Calculated properties

According to DFT-r2SCAN, cubic MgIn$_7$Si$_4$F$_{24}$ (P$\bar{4}$3m, No. 215) has a calculated density of 3.90 g/cc, an E$_{hull}$ (compound itself excluded from the hull) of 158 meV per atom and an E$_{coh}$ per atom of 4.33 eV per atom.

At the r2SCAN+rVV10 level, rhombohedral AgSb$_3$ (R$\bar{3}$m, No. 166) shows a V/N of 25.9 Å3/atom.

According to DFT-r2SCAN, BaCu2S2 (Pnma) has a formation energy from the elements of -1.12 eV per atom.

At the DFT-r2SCAN level, the (011) triclinic Mo$_{11}$RhSi$_{24}$ surface (P1, No. 1) shows a specific surface energy of 1.69 J m⁻².

According to r2SCAN+rVV10, orthorhombic SrAg$_2$ (Imma, No. 74) has a K$_0$ of 50 GPa.

According to DFT-r2SCAN, the (10$\bar{1}$) monoclinic LiCuP surface (C2/m, No. 12) has a specific surface energy of 0.09 J m⁻².

At the DFT-r2SCAN level, orthorhombic BaLaCuTe$_3$ (Pnma, No. 62) shows a calculated density of 5.88 g/cc, an E$_{hull}$ (compound itself excluded from the hull) of -18 meV per atom and an E$_{coh}$ per atom of 4.31 eV per atom.

At the r2SCAN+rVV10 level, rhombohedral Sb$_2$TeSe$_2$ (R$\bar{3}$m, No. 166) shows a calculated density of 6.07 g/cc, an E$_{hull}$ (compound itself excluded from the hull) of 48 meV per atom and an E$_{coh}$ per atom of 2.87 eV per atom.

At the r2SCAN+rVV10 level, orthorhombic InMoO$_4$ (Cmmm, No. 65) shows a Wulff shape elongation of 1.28, a Wulff shape flatness of 1.31, a surface area fraction of the dominant form on the equilibrium crystal shape of 42 %, a Wulff-averaged surface energy of 1.032 J m⁻², a nanoparticle formation energy (size 5 nm) of -1.907 eV per atom and a Wadell sphericity of the Wulff polyhedron of 0.91.

At the DFT-r2SCAN level, the (100) monoclinic Tb$_2$Pt$_9$Ge$_3$ surface (C2/c, No. 15) shows a work function Φ of 4.80 eV.

According to DFT-HSE06, cubic calcium polonide (CaPo) (Fm$\bar{3}$m, No. 225) has a computed band-gap energy of 2.12 eV.

According to DFT-r2SCAN, the (112) tetragonal CaAg$_2$Bi$_2$ surface (P4/nmm, No. 129) has a work function Φ of 4.14 eV.

According to DFT-r2SCAN, Sc7Ni2Te2 (Imm2) has a calculated density of 4.82 g/cc, an E$_{hull}$ (compound itself excluded from the hull) of 5 meV per atom, an E$_{coh}$ per atom of 4.51 eV per atom and a density of states at the Fermi level of 0.74 per eV per atom.

When CdSnP2 (I-42d) is measured, the band gap is 1.17 eV (chalcopyrite). According to evGW0, chalcopyrite CdSnP2 (I-42d) has a computed band-gap energy of 1.18 eV.

At the r2SCAN+rVV10 level, orthorhombic Pb$_{31}$WSe$_{32}$ (Fmm2, No. 42) shows a K$_0$ of 53 GPa.

At the r2SCANh level, rhombohedral Zn$_8$Ga$_{15}$WO$_{32}$ (R$\bar{3}$m, No. 166) shows a V/N of 10.3 Å3/atom.

At the DFT-r2SCAN level, the (111) triclinic Mg$_8$Hg$_3$BeSe$_{12}$ surface (P1, No. 1) shows a specific surface energy of 0.54 J m⁻².

According to DFT-r2SCAN, BaCuSi (P63/mmc) has a G of 23 GPa and an elastic modulus (E) of 61 GPa.

According to DFT-r2SCAN, the (112) surface of Cr5Si3 (I4/mcm) (no spin) has a work function Φ of 4.38 eV.

At the DFT-r2SCAN level, rhombohedral Mg$_3$WO$_6$ (R$\bar{3}$, No. 148) shows an electronic dielectric permittivity ε$_{el}$ (r2SCAN meta-GGA) of 3.81.

According to derived from HSE06, and from the study of a defect (r2SCAN, against HSE06's band edges, with one trapped carrier's self-interaction removed), In on Zn's site in Zn3TeS2 (Cc) has an E$_f$(ionized donor, E$_F$ = E$_{CBM}$) of 1.84 eV.

According to r2SCAN+rVV10, the (110) surface of Na2PdF5 (C2/m) (remark: about 0.3 eV less on a face of like energy) has a semi-local DFT electron affinity (EA) of 5.23 eV and an IE (semilocal DFT) of 6.42 eV.

According to DFT-r2SCAN, Zr3InN (Cmcm) has a formation energy from the elements of -1.06 eV per atom.

According to DFT-r2SCAN, tetragonal BeIn$_2$SiN$_4$ (I$\bar{4}$2m, No. 121) has a calculated density of 5.75 g/cc, an E$_{hull}$ (compound itself excluded from the hull) of 196 meV per atom and an E$_{coh}$ per atom of 4.61 eV per atom.

At the DFT-r2SCAN level, monoclinic Bi$_7$V$_{24}$SbO$_{72}$ (C2, No. 5) shows a net spin moment of 0.00 μB/atom.

At the DFT-r2SCAN level, the (110) tetragonal HfIn surface (P4/mmm, No. 123) shows a specific surface energy of 1.38 J m⁻².

At the DFT-HSE06 level, PrScO3 (Pnma) shows a high-frequency dielectric constant of 4.26, a lowest optical phonon frequency ω$_{opt}$(Γ) of 93 cm⁻¹ and a highest zone-centre phonon wavenumber with the longitudinal-optical (LO) correction of 675 cm⁻¹.

At the DFT-r2SCAN level, the (10$\bar{1}$) triclinic Ba$_8$Pt$_8$Te$_8$SO$_{47}$ surface (P1, No. 1) (remark: may be polar) shows a specific surface energy of 0.94 J m⁻².

According to r2SCAN+U, monoclinic Ba$_4$Sr$_2$Gd$_2$Co$_4$O$_{15}$ (Cc, No. 9) has a calculated density of 6.30 g/cc and an E$_{hull}$ (compound itself excluded from the hull) of -24 meV per atom.

According to DFT-HSE06, åkermanite-type Ba$_2$MnGe$_2$O$_7$ has a computed smallest direct gap of 3.51 eV.

According to RPBE, the (10$\bar{1}$0) hexagonal Cu$_3$Ta$_7$O$_{19}$ surface (P6$_3$/m, No. 176) has an adsorption energy of atomic hydrogen at the GGA-RPBE level of -0.35 eV.

At the DD-r2SCANH with spin-orbit coupling level, Pb2ZrTiO6 (P4mm) shows a computed band-gap energy of 3.69 eV.